Calculated properties

gas-phase reaction WCl5 + Si(OH)(OSiH3)3 → W(OSi(OSiH3)3)Cl4 + HCl, second reactant: a molecular model of a lone silanol; surface modeled: silica
functional: transition-state theory with Eckart tunneling on ωB97M-V//ωB97X-D3(BJ)
remark: not checked against measurements; overstated, as the saddle lies below the reactants; strong spin-orbit coupling is left out
log10 of the per-collision reaction probability at 100 °C in the high-pressure limit: -5.3
log10 of the per-collision reaction probability at 200 °C in the high-pressure limit: -5.7
log10 of the per-collision reaction probability at 300 °C in the high-pressure limit: -6.0
log10 of the per-collision reaction probability at 400 °C in the high-pressure limit: -6.1

bare (110) face of tungsten, reaction HfCpCl3 → Hf(C5H5)Cl2* + Cl* (HfCpCl3 = trichloro(cyclopentadienyl)hafnium), A = 1.13 nm², P = 10 Pa
functional: transition-state theory on r²SCAN+rVV10
remark: this method missed its lab check on sticking probabilities; an upper limit; no saddle was found
log10 of the reaction probability at 250 °C: 0.0

clean TiN(100) surface, reaction [C4H9S]* + Hf(NMe2)4 → NMe2* + [C4H9S]Hf(NMe2)3 (Hf(NMe2)4 = tetrakis(dimethylamido)hafnium) at a full inhibitor layer of butanethiol (bound by BuSH → C4H9S* + ½ H2; 5.6 per nm²), less one molecule per cell,, A = 1.78 nm², P = 10 Pa
functional: transition-state theory on r²SCAN+rVV10
remark: not checked against measurements; from a constrained structure, not a true saddle; the reference layer relaxed to a lower form; with estimated vibrations
log10 of the reaction probability at 250 °C: -36.0

a-MoO<sub>3</sub> with 4.1 OH/nm² (Mo native oxide model), reaction Mo(cht)(CO)3 → Mo(cht)(CO)2* + CO (Mo(cht)(CO)3 = tricarbonyl(cycloheptatriene)molybdenum), A = 1.46 nm², P = 10 Pa
functional: transition-state theory on HSE06-D3(BJ)//r²SCAN+rVV10
remark: r2SCAN+rVV10 missed its lab check on sticking probabilities; an upper limit; from a constrained structure, not a true saddle; one patch of a glass that a learned potential made; with estimated vibrations
log10 of the reaction probability at 250 °C: -3.2

amorphous Si<sub>3</sub>N<sub>4</sub> with surface densities of 4.3 NH<sub>2</sub> and 4.3 NH per nm², reaction [C5H7O2]* + Mo(C6H6)2 → [C5H7O2]Mo(C6H6)* + C6H6 at a full inhibitor layer of acetylacetone (enol) (bound by Hacac + NH2* → C5H7O2* + NH3; 3.4 per nm²), less one molecule per cell,, A = 1.16 nm², P = 10 Pa
functional: transition-state theory on optB88-vdW//r²SCAN+rVV10
remark: not checked against measurements; a structure isn't fully relaxed; from a constrained structure, not a true saddle; its edge-sharing tetrahedra may be unusually reactive; one patch of a glass that a learned potential made; the slab has a lower form; with estimated vibrations
log10 of the reaction probability at 250 °C: -8.0

gas-phase reaction HfCpCl3 + Si(OH)(OSiH3)3 → HfCp(OH)Cl2 + SiCl(OSiH3)3, second reactant: a molecular model of a lone silanol; surface modeled: silica
functional: transition-state theory with Eckart tunneling on ωB97M-V//ωB97X-D3(BJ)
remark: not checked against measurements; another of the model's groups binds in the highest saddle, which may lie too low
log10 of the per-collision reaction probability at 100 °C in the high-pressure limit: -13.6
log10 of the per-collision reaction probability at 200 °C in the high-pressure limit: -12.7
log10 of the per-collision reaction probability at 300 °C in the high-pressure limit: -12.1
log10 of the per-collision reaction probability at 400 °C in the high-pressure limit: -11.6

bare (110) face of molybdenum, reaction [C4H9O3P]H* + MoOCl4 → [C4H9O3P]MoOCl3* + HCl at a full inhibitor layer of butylphosphonic acid (bound by BuPO3H2 → PC4H10O3* + ½ H2; 5.9 per nm²), A = 1.54 nm², P = 10 Pa
functional: transition-state theory on optB88-vdW//r²SCAN+rVV10
remark: not checked against measurements; each molecule is taken to wait as the bound ion; from a constrained structure, not a true saddle; its electronic state is in doubt; with estimated vibrations
log10 of the reaction probability at 400 °C: -29.7

the gas-phase ligand exchange Nb((CH3)3CN)(N(CH3)2)3 + SiH2Cl2 → Nb((CH3)3CN)(N(CH3)2)2Cl + SiH2ClN(CH3)2
functional: transition-state theory with Eckart tunneling on ωB97M-V//ωB97X-D3(BJ)
remark: not checked against measurements; overstated, as the saddle lies below the reactants
log10 of the per-collision reaction probability at 100 °C in the high-pressure limit: -6.5
log10 of the per-collision reaction probability at 200 °C in the high-pressure limit: -6.6
log10 of the per-collision reaction probability at 300 °C in the high-pressure limit: -6.6
log10 of the per-collision reaction probability at 400 °C in the high-pressure limit: -6.6

the gas-phase reaction Si(CH3)3(OCH3) + Si(NH2)4 → Si(CH3)3(NH2) + Si(NH2)3(OCH3), second reactant: a molecular model of an amino group; surface modeled: silicon nitride
functional: transition-state theory with Eckart tunneling on ωB97M-V//ωB97X-D3(BJ)
remark: not checked against measurements; part of the path wasn't followed, so the barrier may be higher
log10 of the per-collision reaction probability at 100 °C in the high-pressure limit: -19.0
log10 of the per-collision reaction probability at 200 °C in the high-pressure limit: -16.6
log10 of the per-collision reaction probability at 300 °C in the high-pressure limit: -14.9
log10 of the per-collision reaction probability at 400 °C in the high-pressure limit: -13.8

H + RhCl(PF₃)₂ → HCl + Rh(PF₃)₂ (abstraction, gas phase)
functional: transition-state theory with Eckart tunneling on ωB97M-V//ωB97X-D3(BJ)
remark: not checked against measurements; in ωB97M-V at 300 °C it's limited by collisions, so only an upper bound; part of the path wasn't followed, so the barrier may be higher; overstated, as the saddle lies below the reactants
log10 of the per-collision reaction probability at 100 °C in the high-pressure limit: 0.0
log10 of the per-collision reaction probability at 200 °C in the high-pressure limit: 0.0
log10 of the per-collision reaction probability at 300 °C in the high-pressure limit: 0.0
log10 of the per-collision reaction probability at 400 °C in the high-pressure limit: 0.0

bare (0001) face of ruthenium, reaction RuO4 → RuO3* + O* at a full inhibitor layer of 2,2,6,6-tetramethyl-3,5-heptanedione (enol) (bound by Hthd → C11H19O2* + ½ H2; 1.9 per nm²), A = 1.57 nm², P = 10 Pa
functional: transition-state theory on r²SCAN+rVV10
remark: not checked against measurements; from a constrained structure, not a true saddle; the inhibitors move aside, over an unknown barrier; the top may be a constrained point on the way into the layer; with estimated vibrations
log10 of the reaction probability at 250 °C: 0.0

CrO<sub>2</sub>Cl<sub>2</sub> + CH<sub>3</sub>OH → CrO(CH<sub>3</sub>O)(OH)Cl<sub>2</sub> (addition, gas phase)
functional: transition-state theory with Eckart tunneling on ωB97M-V//ωB97X-D3(BJ)
remark: not checked against measurements; may be far slower at low pressure
log10 of the per-collision reaction probability at 100 °C in the high-pressure limit: -24.2
log10 of the per-collision reaction probability at 200 °C in the high-pressure limit: -20.3
log10 of the per-collision reaction probability at 300 °C in the high-pressure limit: -17.7
log10 of the per-collision reaction probability at 400 °C in the high-pressure limit: -15.8

gas-phase reaction CuCl + SiH<sub>3</sub> → Cu + SiH<sub>3</sub>Cl
functional: transition-state theory with Eckart tunneling on ωB97M-V//ωB97X-D3(BJ)
remark: not checked against measurements; in ωB97M-V at 300 °C it's limited by collisions, so only an upper bound; overstated, as the saddle lies below the reactants
log10 of the per-collision reaction probability at 100 °C in the high-pressure limit: 0.0
log10 of the per-collision reaction probability at 200 °C in the high-pressure limit: 0.0
log10 of the per-collision reaction probability at 300 °C in the high-pressure limit: 0.0
log10 of the per-collision reaction probability at 400 °C in the high-pressure limit: 0.0

amorphous SiO<sub>2</sub> after drying, with exposed, strained Si and a free OH coverage of 1.4 per nm², reaction MoCl5 → MoCl4* + Cl* (opening one of the surface's Si-O bonds), A = 1.45 nm², P = 10 Pa
functional: transition-state theory on rev-vdW-DF2//r²SCAN+rVV10
remark: this method missed its lab check on sticking probabilities; an upper limit; no saddle was found; one patch of a glass that a learned potential made; the slab has a lower form
log10 of the reaction probability at 250 °C: 0.0

gas-phase reaction Si(CH3)3(NHSi(CH3)3) + Si(OH)(CH3)(OSiH3)2 → Si(CH3)(OSiH3)2(OSi(CH3)3) + Si(CH3)3(NH2), second reactant: a molecular model of a silanol beside a methyl; surface modeled: a low-k organosilicate
functional: transition-state theory with Eckart tunneling on ωB97M-V//ωB97X-D3(BJ)
remark: not checked against measurements
log10 of the per-collision reaction probability at 100 °C in the high-pressure limit: -17.4
log10 of the per-collision reaction probability at 200 °C in the high-pressure limit: -15.6
log10 of the per-collision reaction probability at 300 °C in the high-pressure limit: -14.5
log10 of the per-collision reaction probability at 400 °C in the high-pressure limit: -13.7

gas-phase oxidative addition Rh(C2H4)2(acac) + H2O → RhH(C2H4)2(acac)(OH), acac: acetylacetonate
functional: transition-state theory with Eckart tunneling on ωB97M-V//ωB97X-D3(BJ)
remark: this method missed its lab check on rates; may be far slower at low pressure
log10 of the per-collision reaction probability at 100 °C in the high-pressure limit: -26.2
log10 of the per-collision reaction probability at 200 °C in the high-pressure limit: -21.7
log10 of the per-collision reaction probability at 300 °C in the high-pressure limit: -18.6
log10 of the per-collision reaction probability at 400 °C in the high-pressure limit: -16.4